Computed values

| Crystal | Symmetry | Case | Functional | Remark | Result |
|---|---|---|---|---|---|
| zinc-blende GaAs | F-43m | - | r²SCAN | - | lattice thermal conductivity along the most conductive direction at 300 K (BTE, r2SCAN) 44.28 W/m-K |
| FeSi-type RuSi | P213 | - | r²SCAN | - | lattice thermal conductivity along the most conductive direction at 300 K (BTE, r2SCAN) 15.94 W/m-K; lattice thermal conductivity enhancement on isotopic purification at 300 K (r2SCAN) 4.16 % |
| CuGa3As2Te2 | P-4m2 | - | r²SCAN+rVV10 | - | lattice thermal conductivity along the most conductive direction at 300 K (BTE, r2SCAN) 15.66 W/m-K |
| monoclinic BiS2 | C2/m | - | r²SCAN+rVV10 | - | lattice thermal conductivity along the most conductive direction at 300 K (BTE, r2SCAN) 2.50 W/m-K |
| orthorhombic CuGeAsTe | Pca21 | temperature: 300 | r²SCAN | without scattering by electrons | lattice thermal conductivity along the most conductive direction at 300 K (BTE, r2SCAN) 7.31 W/m-K; Tr(κ_L)/3 of the isotopically pure material at 300 K (BTE, r2SCAN functional) 7.27 W/m-K; r2SCAN phonon thermal conductivity in the a direction at 300 K from Boltzmann transport theory 6.85 W/m-K; phonon thermal conductivity along b at 300 K from r²SCAN Boltzmann transport calculations 7.31 W/m-K; r2SCAN BTE lattice thermal conductivity along c at 300 K 7.27 W/m-K |
| ZnInPSe | R3m | - | r²SCAN+rVV10 | - | lattice thermal conductivity along the most conductive direction at 300 K (BTE, r2SCAN) 16.43 W/m-K |
| Lu2CdO4 | Pnma | temperature: 300 | r²SCAN | - | lattice thermal conductivity along the most conductive direction at 300 K (BTE, r2SCAN) 2.70 W/m-K; Tr(κ_L)/3 of the isotopically pure material at 300 K (BTE, r2SCAN functional) 1.61 W/m-K; four-phonon scattering rate of heat-carrying phonons normalized to their total rate at 300 K (Boltzmann equation, r2SCAN functional) 15.7 %; κ-weighted median phonon MFP (r2SCAN, BTE, 300 K) 2.3 nm; r2SCAN phonon thermal conductivity in the a direction at 300 K from Boltzmann transport theory 1.20 W/m-K; phonon thermal conductivity along b at 300 K from r²SCAN Boltzmann transport calculations 2.70 W/m-K |
| monoclinic GaCdAgTe3 | Cm | - | r²SCAN+rVV10 | - | lattice thermal conductivity along the most conductive direction at 300 K (BTE, r2SCAN) 1.95 W/m-K |
| monoclinic RuBiTe | P21/c | - | r²SCAN+rVV10 | - | lattice thermal conductivity along the most conductive direction at 300 K (BTE, r2SCAN) 12.58 W/m-K |
| tetragonal Al2CuAgS4 | I-42m | - | r²SCAN | - | lattice thermal conductivity along the most conductive direction at 300 K (BTE, r2SCAN) 4.16 W/m-K |
| γ-TaON | - | - | r²SCAN | - | lattice thermal conductivity along the most conductive direction at 300 K (BTE, r2SCAN) 12.30 W/m-K |
| orthorhombic SnTi2CaO6 | Amm2 | - | r²SCAN | - | lattice thermal conductivity along the most conductive direction at 300 K (BTE, r2SCAN) 6.79 W/m-K |
| cubic Ba4SiP4 | P-43n | - | r²SCAN+rVV10 | - | lattice thermal conductivity along the most conductive direction at 300 K (BTE, r2SCAN) 2.42 W/m-K |
| tetragonal Bi2Sr5O2 | P4/mmm | - | r²SCAN+rVV10 | - | lattice thermal conductivity along the most conductive direction at 300 K (BTE, r2SCAN) 2.61 W/m-K |
| olivine-type Ca2SiSe4 | - | - | r²SCAN+rVV10 | - | lattice thermal conductivity along the most conductive direction at 300 K (BTE, r2SCAN) 3.15 W/m-K |
| BaSF | C2/m | - | r²SCAN | - | lattice thermal conductivity along the most conductive direction at 300 K (BTE, r2SCAN) 3.16 W/m-K |
| BaNb2O6 | C2221 | - | r²SCAN | - | lattice thermal conductivity along the most conductive direction at 300 K (BTE, r2SCAN) 2.31 W/m-K |
| tetragonal HgMgSe2 | I-42d | temperature: 300 | r²SCAN+rVV10 | - | lattice thermal conductivity along the most conductive direction at 300 K (BTE, r2SCAN) 0.72 W/m-K; Tr(κ_L)/3 of the isotopically pure material at 300 K (BTE, r2SCAN functional) 0.65 W/m-K; four-phonon scattering rate of heat-carrying phonons normalized to their total rate at 300 K (Boltzmann equation, r2SCAN functional) 38.0 %; κ-weighted median phonon MFP (r2SCAN, BTE, 300 K) 8.6 nm; r2SCAN phonon thermal conductivity in the a direction at 300 K from Boltzmann transport theory 0.60 W/m-K; phonon thermal conductivity along b at 300 K from r²SCAN Boltzmann transport calculations 0.60 W/m-K |
| tetragonal InMg2CuSe4 | I-4 | temperature: 300 | r²SCAN | - | lattice thermal conductivity along the most conductive direction at 300 K (BTE, r2SCAN) 5.74 W/m-K; Tr(κ_L)/3 of the isotopically pure material at 300 K (BTE, r2SCAN functional) 5.72 W/m-K; four-phonon scattering rate of heat-carrying phonons normalized to their total rate at 300 K (Boltzmann equation, r2SCAN functional) 17.9 %; κ-weighted median phonon MFP (r2SCAN, BTE, 300 K) 108.5 nm; r2SCAN phonon thermal conductivity in the a direction at 300 K from Boltzmann transport theory 5.59 W/m-K; phonon thermal conductivity along b at 300 K from r²SCAN Boltzmann transport calculations 5.59 W/m-K |
| rhombohedral Al7GaO12 | R-3 | - | r²SCAN | - | lattice thermal conductivity along the most conductive direction at 300 K (BTE, r2SCAN) 20.52 W/m-K; lattice thermal conductivity enhancement on isotopic purification at 300 K (r2SCAN) 0.4 % |
| rhombohedral InCdPS | R3m | - | r²SCAN | - | lattice thermal conductivity along the most conductive direction at 300 K (BTE, r2SCAN) 19.17 W/m-K |
| orthorhombic GaCuTeSe | I212121 | temperature: 300 | r²SCAN | - | lattice thermal conductivity along the most conductive direction at 300 K (BTE, r2SCAN) 7.00 W/m-K; Tr(κ_L)/3 of the isotopically pure material at 300 K (BTE, r2SCAN functional) 6.69 W/m-K; four-phonon scattering rate of heat-carrying phonons normalized to their total rate at 300 K (Boltzmann equation, r2SCAN functional) 12.4 %; κ-weighted median phonon MFP (r2SCAN, BTE, 300 K) 143.2 nm; r2SCAN phonon thermal conductivity in the a direction at 300 K from Boltzmann transport theory 6.40 W/m-K; phonon thermal conductivity along b at 300 K from r²SCAN Boltzmann transport calculations 6.46 W/m-K |
| ScNaSi2O6 pyroxene | - | - | r²SCAN | - | lattice thermal conductivity along the most conductive direction at 300 K (BTE, r2SCAN) 6.61 W/m-K |
| AgIn2SbTe2 | I-4m2 | - | r²SCAN+rVV10 | - | lattice thermal conductivity along the most conductive direction at 300 K (BTE, r2SCAN) 2.50 W/m-K |
| tetragonal In10CuAgS16 | P-4m2 | - | r²SCAN | - | lattice thermal conductivity along the most conductive direction at 300 K (BTE, r2SCAN) 2.53 W/m-K |
| orthorhombic Al4CO4 | Cmc21 | - | r²SCAN | - | lattice thermal conductivity along the most conductive direction at 300 K (BTE, r2SCAN) 59.72 W/m-K |
| orthorhombic Hg2MgSe3 | Imm2 | - | r²SCAN | - | lattice thermal conductivity along the most conductive direction at 300 K (BTE, r2SCAN) 0.98 W/m-K |
| Y3GaO6 | R-3 | temperature: 300 | r²SCAN | - | lattice thermal conductivity along the most conductive direction at 300 K (BTE, r2SCAN) 8.77 W/m-K; Tr(κ_L)/3 of the isotopically pure material at 300 K (BTE, r2SCAN functional) 8.35 W/m-K; four-phonon scattering rate of heat-carrying phonons normalized to their total rate at 300 K (Boltzmann equation, r2SCAN functional) 2.8 %; κ-weighted median phonon MFP (r2SCAN, BTE, 300 K) 59.2 nm; r2SCAN phonon thermal conductivity in the a direction at 300 K from Boltzmann transport theory 8.77 W/m-K; phonon thermal conductivity along b at 300 K from r²SCAN Boltzmann transport calculations 8.77 W/m-K |
| trigonal TlAs3O8 | P-3 | - | r²SCAN | - | lattice thermal conductivity along the most conductive direction at 300 K (BTE, r2SCAN) 1.57 W/m-K |
| MgMnTe2 | I-42d | temperature: 300 | r²SCAN | without scattering by spins | lattice thermal conductivity along the most conductive direction at 300 K (BTE, r2SCAN) 12.17 W/m-K; Tr(κ_L)/3 of the isotopically pure material at 300 K (BTE, r2SCAN functional) 12.38 W/m-K; r2SCAN phonon thermal conductivity in the a direction at 300 K from Boltzmann transport theory 12.17 W/m-K; phonon thermal conductivity along b at 300 K from r²SCAN Boltzmann transport calculations 12.17 W/m-K; r2SCAN BTE lattice thermal conductivity along c at 300 K 11.78 W/m-K |
| cubic Mg2GeO4 | Fd-3m | - | r²SCAN | - | lattice thermal conductivity along the most conductive direction at 300 K (BTE, r2SCAN) 34.29 W/m-K; proportion of κ_lat remaining with grain-boundary scattering in 50 nm grains at 300 K (r²SCAN meta-GGA) 38.3 % |
| orthorhombic Sc2Ba2O5 | Ima2 | temperature: 300 | r²SCAN | - | lattice thermal conductivity along the most conductive direction at 300 K (BTE, r2SCAN) 3.83 W/m-K; Tr(κ_L)/3 of the isotopically pure material at 300 K (BTE, r2SCAN functional) 3.19 W/m-K; four-phonon scattering rate of heat-carrying phonons normalized to their total rate at 300 K (Boltzmann equation, r2SCAN functional) 9.4 %; κ-weighted median phonon MFP (r2SCAN, BTE, 300 K) 47.6 nm; r2SCAN phonon thermal conductivity in the a direction at 300 K from Boltzmann transport theory 2.70 W/m-K; phonon thermal conductivity along b at 300 K from r²SCAN Boltzmann transport calculations 3.02 W/m-K |